Computed values

baddeleyite (ZrO2), (001) slab, 10.4 Å thick by r²SCAN -> electron affinity 3.33 eV [expt.: ZrO2 (phase not stated): electron affinity = 2.5 eV]
In2SeS (space group P-3m1), sheet, 3 layers by PBE+D3(BJ) (remark: doubtful) -> electron affinity 4.86 eV
Bi2InSbTe6, sheet by GGA-PBE (remark: doubtful) -> electron affinity 4.88 eV
zincblende AlAs (110), 12.0 Å thick by HSE -> electron affinity 4.16 eV [expt.: AlAs (F-43m): electron affinity = 3.5 eV (300 K)]
NbN (space group I41md), (110) surface, 5.1 Å film by PW91 -> electron affinity 2.90 eV
CdHgTe2 (11-20) (space group P3m1, #156), 9.2 Å thick by DFT-LDA -> electron affinity 4.30 eV
GaAl2PAs2 (010) (space group Imm2, #44), 18.0 Å thick by SCAN -> electron affinity 4.20 eV
B2AsSb (11-20) (space group R3m, #160), 7.1 Å thick by RPBE -> electron affinity 4.29 eV
rocksalt AgCl (001), 14.0 Å thick by PBE0@PBE -> electron affinity 3.84 eV [expt.: AgCl (Fm-3m): electron affinity = 3 eV]
VNbO4 (110) (space group I41md, #109), 4.7 Å thick by r²SCAN+rVV10 -> electron affinity 4.79 eV
ferroelectric LiNbO3 (11-20) (space group R3c, #161), 10.4 Å thick by GGA-PBEsol -> electron affinity 3.61 eV [expt.: LiNbO3 (R3c): electron affinity = 1.5 eV]
hexagonal diamond (C), (10-10) slab, 8.7 Å layer with hydrogen surface passivation by PBE+D3(BJ) -> electron affinity 0.90 eV
gray As (space group R-3m, #166), two-dimensional crystal, layer count 2 by r²SCAN+rVV10 -> electron affinity 4.12 eV
rutile GeO2 (100) (space group P42/mnm, #136), 4.4 Å thick by HSE06@PBE -> electron affinity 5.74 eV
SnZnSeTe (11-20) (space group R3m, #160), 10.2 Å thick by GGA-PBEsol -> electron affinity 3.81 eV
orthorhombic PdS2 (space group Pbca), sheet, 1 layer by rev-vdW-DF2 -> electron affinity 4.47 eV
Bi2SSe2 (space group R-3m, #166), two-dimensional crystal, 1L nanosheet by PBE+D3 -> electron affinity 5.22 eV
SnSiO4 (space group P21/c), (010) surface, 6.8 Å film by HSE -> electron affinity 5.35 eV
monoclinic HfO2 (space group P21/c), (001) surface, 10.5 Å film by HSE (remark: doubtful: the cells may differ in a second way, such as a distortion that only some of them made, so their differences needn't come from the stated change) -> electron affinity 2.48 eV [expt.: HfO2 (phase not stated): electron affinity = 2.5 eV]
InAlN2 (11-20) (space group P3m1, #156), 8.3 Å thick by GGA-PBE -> electron affinity 4.24 eV
WMoO6 (space group Amm2, #38), two-dimensional crystal, 1L nanosheet by LAK (remark: doubtful) -> electron affinity 7.87 eV
corundum (Al2O3), (0001) slab, 6.6 Å thick by PBEsol+D3(BJ) -> electron affinity 1.99 eV [expt.: Al2O3 (phase not stated): electron affinity = 1.92 eV]
Cu2InAlO4 (010) (space group C2/m, #12), 4.6 Å thick by RPBE -> electron affinity 3.93 eV
InAlSb2 (110) (space group I-42d, #122), 6.7 Å thick by GGA-PBEsol -> electron affinity 4.68 eV
ThAgPO, (100) surface slab, thickness t ≈ 8 Å (ordered-cell indices), Zr substitution at the outermost Th sites by r²SCAN+SOC -> electron affinity 3.63 eV
W2MoS5Se, neutral S-site vacancy (VS) (site 3 of 5) in a sheet, simulation box of 27 atoms by r²SCAN+D3(BJ) (remark: doubtful) -> electron affinity 4.82 eV
3R-WS2, two-dimensional crystal, layer count 3 by HSE06@PBE (remark: doubtful) -> electron affinity 3.56 eV
B4P3N, two-dimensional crystal by DFT-LDA -> electron affinity 4.10 eV
CaZn2Sb2 (space group P-3m1), (11-20) surface, 8.8 Å film by GGA-PBEsol -> electron affinity 3.29 eV
GaAlN2 (11-20) (space group P3m1, #156), 9.5 Å thick by GGA-PBE -> electron affinity 3.57 eV
MgSiO3 (100) (space group C2/m, #12), 6.2 Å thick by GGA-PBEsol -> electron affinity 2.87 eV
Sb2Se2Te (space group R3m, #160), two-dimensional crystal, layer count 2 by GGA-PBE (remark: doubtful) -> electron affinity 3.98 eV